Q: What does HSE06 give for the Mg$_{Al}$–V$_{O}$ pair in theta-alumina (C2/m) (charge 0, spin 1/2, on the O site with 3 Al at a mean 1.83 Å and the Al site with 6 O at a mean 1.93 Å, about C1 symmetry, nucleus: O with 3 Al at 1.80 to 1.95 Å and 1 Mg at 2.10 Å, 4.24 Å from the atom with the most spin) (remark: this charge is never the stable one)?
A: The isotropic part of the ¹⁷O hyperfine tensor is -15.2 MHz, the anisotropic ¹⁷O hyperfine coupling constant b (A∥ = a + 2b) is -2.41 MHz, the oxygen-17 quadrupole coupling constant (QCC) is -2.17 MHz, the electric field gradient asymmetry parameter is 0.72, the Voronoi spin population of the atom is 0.017 electrons and the s contribution to the site's PAW-sphere spin magnetisation is 0.002 electrons.

Q: What does DD-PBE0 on HSE06 geometries give for the Al$_{Hf}$–N$_{O}$ pair in polar orthorhombic hafnium oxide (Pca2$_{1}$) (charge -1, spin 1/2, on the O site with 3 Hf at a mean 2.10 Å, about C1 symmetry, nucleus: O with 3 Hf at 2.02 to 2.10 Å, 2.9 Å from the atom with the most spin) (remark: the electron may be partly the host's own)?
A: The isotropic part of the ¹⁷O hyperfine tensor is -7.09 MHz, the anisotropic ¹⁷O hyperfine coupling constant b (A∥ = a + 2b) is -2.78 MHz and the Voronoi spin population of the atom is 0.017 electrons.

Q: What does HSE06 give for the C$_{O}$–Si$_{Hf}$ pair in ordered Hf$_{0.5}$Zr$_{0.5}$O$_{2}$ (Pc) (polar orthorhombic phase, Hf and Zr in alternate (001) planes, charge -1, spin 1/2, on the O site with 2 Hf and 2 Zr at a mean 2.19 Å, about C1 symmetry, nucleus: O with 2 Zr at 2.03 to 2.12 Å and 1 Hf at 2.04 Å, 2.48 Å from the atom with the most spin) (remark: this charge is never the stable one)?
A: The isotropic part of the ¹⁷O hyperfine tensor is -42.1 MHz, the anisotropic ¹⁷O hyperfine coupling constant b (A∥ = a + 2b) is -9.72 MHz, the oxygen-17 quadrupole coupling constant (QCC) is -0.83 MHz, the electric field gradient asymmetry parameter is 0.54, the Voronoi spin population of the atom is 0.066 electrons and the s contribution to the site's PAW-sphere spin magnetisation is 0.005 electrons.

Task: estimate the r2SCAN on HSE06 geometries result for the Ca$_{Zr}$–V$_{O}$ pair in monoclinic zirconia (P2$_{1}$/c) (charge -1, spin 1/2, on the O site with 3 Zr at a mean 2.09 Å, about C1 symmetry, nucleus: O with 4 Zr at 2.16 to 2.27 Å, 2.21 Å from the atom with the most spin) (remark: in a test radical the isotropic part was over 25% off the all-electron value).
Answer: isotropic part of the ¹⁷O hyperfine tensor -6.55 MHz and anisotropic ¹⁷O hyperfine coupling constant b (A∥ = a + 2b) -1.46 MHz